First-principles data

PBEsol run on BaSnS3 (space group C2/m) (remark: doubtful) finished: hole conductivity effective mass (directional harmonic mean) = 0.584 m_e
PBEsol run on PbLaKSeTe2 (space group Cmcm) finished: hole conductivity effective mass (directional harmonic mean) = 0.628 m_e, shear modulus (VRH average) = 6.20 GPa, isotropic Young's modulus in the Voigt–Reuss–Hill (VRH) scheme = 16.38 GPa, Poisson's ratio (Hill) = 0.322, longitudinal sound speed in the polycrystalline material = 2.067 km/s
PBEsol run on ordered Cd0.25Zn0.75WO4 (space group P2, monoclinic) (remark: doubtful) finished: hole conductivity effective mass (directional harmonic mean) = 1.101 m_e
vdW-DF3-opt1 run on AsAuO5Zr (space group C2/c, monoclinic) (remark: doubtful) finished: hole conductivity effective mass (directional harmonic mean) = 3.588 m_e